1. an O vacancy in amorphous InGaZnO4 of low density (4.75 g/cm³), 168-atom sample no. 2: HSE06 + transition-state theory with r2SCAN prefactors (remark: a learned potential made the glass; not checked against measurements; the highest saddle's energy is only estimated) log10 of the defect diffusion coefficient in cm²/s for charge state +2 at 100 °C -24.6, log10 of the defect diffusion coefficient in cm²/s for charge state +2 at 200 °C -19.5, log10 of the defect diffusion coefficient in cm²/s for charge state +2 at 300 °C -16.3, log10 of the defect diffusion coefficient in cm²/s for charge state +2 at 400 °C -14.0